Computed values

4H-SiC channel with a Pr₀.₈Al₀.₂O₁.₅ dielectric; r2SCAN (remark: a learned potential made the glass); dielectric layer mass density 5.816 g/cm³; electronic dielectric constant of the gate insulator 3.878
Cu₃Sn(100) [Pmmn] on HfW₂(111) [Fd-3m]; r²SCAN+rVV10; ideal work of separation 3.73 J/m^2; closest atomic contact across the interface 2.56 Å; work function of the film minus that of the substrate 0.98 eV
TiTc(100) [Pm-3m] on top of silica(001) [I-42d]; r²SCAN+rVV10 with HSE06 band edges (remark: this method failed a lab check: a barrier's change between two metals on one substrate); n-type Schottky barrier height 2.43 eV; p-type Schottky barrier height 5.40 eV
zirconium monotelluride (10-10) [P-6m2] on top of calcium molybdate (001) [I4₁/a]; r²SCAN+rVV10 with HSE06 band edges (remark: this method failed a lab check: a barrier's change between two metals on one substrate); n-type Schottky barrier height 0.99 eV; p-type Schottky barrier height 3.83 eV